Within DFT (PBEsol), the point defect Mg_In in Au4InSn2 (space group #55) (1 in 4) is found to have an energy of substitution of -0.42 eV.
O substituting for C in Si3C (space group P-6m2) (1 in 8) was studied in DFT-LDA, where its energy of substitution equals -2.21 eV.
Within DFT (PBEsol), Cd substituting for Mg (10-fold site) in Mg5YPt (space group Cmcm) (1 in 30) is found to have an energy of substitution of -0.29 eV.
The point defect Bi_Sn (site 2 of 2) in ordered Sn0.5Ge0.5O2 (space group #47) (1 in 6) was studied in DFT (PBEsol), where its energy of substitution equals 3.44 eV.